crystal  case  theory  remark  result
elementary step HBr* → Br* + H* on C49-TiSi2(021) with Si termination (cell axes a < c < b)  -  harmonic transition-state theory on rev-vdW-DF2  this method missed its lab check on barriers  log10 of the forward rate constant in s⁻¹ (200 °C) 12.3; log10 of the forward rate constant in s⁻¹ (300 °C) 12.2; log10 of the forward rate constant in s⁻¹ (400 °C) 12.2; log10 of the backward rate constant in s⁻¹ (300 °C, per site at unit coverages) -2.0; log10 of the reaction probability per collision from the gas (300 °C) -0.4
the aqueous equilibrium [WOF2(OH)(H2O)2] + HF ⇌ [WOF3(H2O)2] + H2O  -  ωB97M-V/C-PCM//B3LYP-D4 with no outer waters  not checked against measurements, and ωB97M-V/SMD's mean absolute error on binding constants is 8.1 log units  log10 of the equilibrium constant at 25 °C 6.9
CH2C(CH2)CH2O + O → CH2C(CH2)CHO + OH reaction with all species adsorbed on Ru(10-11)  -  rev-vdW-DF2  not checked against measurements  reaction energy (each species adsorbed separately) 0.02 eV
the reaction CH2C(O)O* → CHC(O)O* + H* on Mo(110)  -  rev-vdW-DF2  this method missed its lab check  activation barrier from the adsorbed reactant 1.12 eV
an extra Rh atom in amorphous W2C  relaxed from the largest voids, mean over sites  r2SCAN  this method missed its lab check; a learned potential made the glass; the glass settled further at some sites; other atoms move most in some hops; single hops understate the barrier to diffusion  barrier of the easiest single hop 2.23 eV; solution energy at the easiest hop's saddle (against bulk Rh) 2.61 eV
Kr–Hf pair (neutral atoms, isolated)  collision: head-on, energy: CM frame, electronic state: lowest found  scalar-relativistic r2SCAN  not checked against measurements; lacks spin-orbit coupling, which matters here  distance of closest approach (at 1 eV) 2.450 Å; distance of closest approach (at 3 eV) 2.125 Å; distance of closest approach (at 10 eV) 1.798 Å; distance of closest approach (at 30 eV) 1.499 Å; distance of closest approach (at 100 eV) 1.187 Å
bare tungsten(110)  tetrakis(dimethylamido)zirconium adsorbed on a full inhibitor layer of acetic acid (bound by AcOH → C2H3O2* + ½ H2; 7.4 per nm²), less one molecule per cell,, simulation cell cross-section 1.48 nm²  transition-state theory on optB88-vdW//r2SCAN+rVV10  not checked against measurements; with estimated vibrations  log10 of the rate constant of molecular desorption in s⁻¹ (150 °C) 11.6
dimerized Si(100) slab (2×1 reconstruction, one terminal H per dimer atom)  band of the antisymmetric C-H stretch of CH3 bonded to O (the higher in wavenumber of 2 such; 2 modes per cell) at the reacting site after the step Si-H* + Si(nPr)(OMe)3 → Si-Si(nPr)(OMe)2* + MeOH, supercell cross-section 1.2 nm²  r2SCAN+rVV10  not checked against measurements; this method's intensities are noisy on Si and Ge, and weak ones by twofold or more; the product may have lower forms  infrared intensity (per cell, field normal to the surface) 2.5 km/mol
gaseous Mo(CO)2(NO)⁻  singlet, anion of: dicarbonyl(nitrosyl)molybdenum  B2GP-PLYP-D3(BJ)//ωB97X-D3(BJ)  -  electronic energy of the triplet relative to the singlet 0.98 eV
Cu at the Σ9 (221)[1-10] symmetric tilt grain boundary in fcc Rh  substituting for Rh, 1.15 solute atoms per nm²  PBEsol + Landauer transport  the same calculation in r2SCAN missed its lab check on pure metals' clean boundaries; may not be converged  specific resistance added to the clean boundary's 0.047 fΩ m²; specific resistance 0.454 fΩ m²; mean electron reflection probability 50.5 %; Landauer conductance per area 1.112 ×10¹⁵ S/m²
amorphous InGaZnO_x (In/Ga/Zn molar ratio 5/1/6)  Zn atom (bonded to 4 O; 2.37 Å from the defect) at an O vacancy (charge 0; the missing O was bonded to 1 In and 3 Zn; nearest metals In at 1.5 Å, Zn at 1.5 Å, Zn at 2.4 Å, Zn at 2.9 Å and In at 3.5 Å)  r2SCAN  such values missed their lab check; a learned potential made the glass; it may ionize in a larger cell  quadrupole coupling C_Q of ⁶⁷Zn 28.9 MHz; field-gradient asymmetry η 0.16
β-Si3N4(0001) with 6.0 NH2 and 6.0 NH per nm²  reaction N-H* + MoF6 → N-MoF5* + HF (first ligand exchange), 1.50 nm² cell  r2SCAN+rVV10  this method missed its lab check on barriers; a lower path may exist  activation barrier (from the adsorbed state) 1.08 eV; transition-state energy (relative to the separated reactants) 0.00 eV; overall barrier (largest rise from any state to a later one, desorption included) 1.08 eV
gas-phase dissociative ionization e⁻ + ZnMe(NHtBu) → ZnMe⁺ + NHtBu + 2 e⁻  -  B2GP-PLYP-D3(BJ)//ωB97X-D3(BJ)  not checked against measurements  thermochemical threshold energy at 0 K 10.62 eV
gas-phase reaction SeH(NMe2) → SeH + NMe2  -  r2SCAN-D4//PBE0-D3(BJ)  not checked against measurements  bond dissociation enthalpy at 298 K 182.0 kJ/mol
SiH adlayer on the Si-terminated NiSi2 (111) facet  cell cross-section 1.15 nm^2  RPBE//rev-vdW-DF2  not checked against measurements; the surface itself rearranges  mean formation energy per adsorbate (7.8 per nm², against SiH4(g) and H2(g)) -0.05 eV
Sc–In pair (neutral atoms, isolated)  lowest state found, referenced to the free atoms  scalar-relativistic MP2  not checked against measurements; less sure, as one determinant describes the pair poorly  interaction energy (2 Å apart) 3.218 eV